Simulation summary

initially bare NiAl(110), after adsorbing 4.3 N per nm² (0.92 nm² cell) was studied in r²SCAN+rVV10 (remark: a rebuilt layer, which a real surface needn't reach; from a provisional projection), where its mean ICOHP of the intact back bonds to Ni before the modification (lifted surface Al bonded to 2 N of the added atoms) equals -1.43 eV and its mean ICOHP of the intact back bonds to Ni after the modification (lifted surface Al bonded to 2 N of the added atoms) equals -1.66 eV.